PBEsol+DMFT run on MnVCo4Sn6 (Immm, no. 71) finished: max. long-lived d moment (PM state) = 3.215 μB, largest instantaneous d-shell moment m_inst = 3.414 μB
HSE06 run on Ru2Zn11In (P1, no. 1), small pair separation finished: density of states N(E) averaged over approximately E_F ± 0.4 eV = 0.296 states/eV per atom
PBEsol run on SrPtGa3 (I4mm, no. 107) finished: lowest zone-center optical phonon frequency (negative if imaginary) = 72.77 1/cm
TPSS run on Si3As4 (P-43m, no. 215), P(As) center, 1 of 16 replaced (remark: doubtful: it includes the strain energy of another functional's geometry) finished: ΔE_sub = -0.2 eV